Calculated properties

P6_3/mmc molybdenum diselenide (0001)/F-43m gallium arsenide (100) interface, fit 2 by r²SCAN+rVV10 → work of separation 0.319 J/m², shortest distance across 2.93 Å, interface dipole -0.251 eV